compound	space group	method	remark	result
Hf10NiPd	#12	r²SCAN	-	calculated density 13.21 g/cc; nearest-neighbor distance averaged over all atoms 2.829 Å; unit cell dimension a 9.797 Å; lattice constant b 6.557 Å; c-axis lattice parameter 8.009 Å; β (conventional cell) 107.7 degrees
Hf3TiMn3Ir	Pmmm	GGA-PBEsol	-	calculated density 12.90 g/cc; nearest-neighbor distance averaged over all atoms 2.624 Å; unit cell dimension a 3.128 Å; lattice constant b 4.439 Å; c-axis lattice parameter 8.716 Å; average distance from Hf to its 8 nearest neighbors 2.711 Å
VCo4Ni	C2/m	r²SCAN	doubtful	calculated density 8.698 g/cc; nearest-neighbor distance averaged over all atoms 2.444 Å; unit cell dimension a 7.819 Å; lattice constant b 3.557 Å; c-axis lattice parameter 4.966 Å; β (conventional cell) 107.3 degrees
Sc4Ga2Ge3O15	#9	r²SCAN	-	calculated density 4.432 g/cc; nearest-neighbor distance averaged over all atoms 1.850 Å; unit cell dimension a 10.78 Å; lattice constant b 10.26 Å; c-axis lattice parameter 10.55 Å; β (conventional cell) 93.22 degrees